Crystal, Space group, Case, Method, Remark, Result
bixbyite In2O3, Ia-3, "vacancy on In's site, S6-symmetric In site, charge -3, no free-carrier scattering, 1e20 defects/cm³", HSE06 (partly with r²SCAN force constants) + T-matrix and Boltzmann transport, the same calculation in r2SCAN missed its lab check on dopants that give free carriers; the defect's scattering is probably a little low; a lower structure may have been missed; this charge state may not be the stable one, mean defect scattering rate of 0.5 THz phonons 0.23 ns⁻¹; mean defect scattering rate of 1 THz phonons 3.7 ns⁻¹; mean defect scattering rate of 1.5 THz phonons 20 ns⁻¹; mean defect scattering rate of 2 THz phonons 55 ns⁻¹; mean defect scattering rate of 3 THz phonons 94 ns⁻¹; mean defect scattering rate of 4 THz phonons 110 ns⁻¹
"InP (110) surface, bare before adsorption, with 5.4 × 10¹⁴ F atoms/cm² adsorbed", -, "reaction F(g) → F(surface), cell area 1.47 nm²", HSE06//r²SCAN+rVV10, "r2SCAN+rVV10 missed its lab check on metals; a rebuilt layer, which a real surface needn't reach", mean energy of reaction for building up this coverage from zero -4.14 eV
α-cristobalite SiO2(101) with 4.9 single silanols per nm², -, "C atom (in C2H7O3Si; bonded to 3 H and O; one of 2 alike) of the adsorbed product of the step O-Si(nPr)(OMe)2* + H2O → O-Si(OH)(OMe)2* + C3H8 (earlier: Si(nPr)(OMe)3 binds at O-H and loses OMe as MeOH), coverage 0.61 per nm²", PBEsol ΔSCF on r²SCAN+rVV10 geometries, not checked against measurements; the product may have lower forms, core-level C 1s binding-energy shift (relative to C bonded to 3 H and O in gaseous Si(nPr)(OMe)3) -0.19 eV
the asymmetric 83° grain boundary (-7 -3 2)/(1 -3 2) in θ-CuAl2, -, -, r2SCAN meta-GGA, not checked against measurements, E_GB 0.34 J/m2